At the HSE06@PBE level, tetragonal GaBP2O8 (#81) (2 + 2 superlattice) shows a computed energy band gap of 6.99 eV.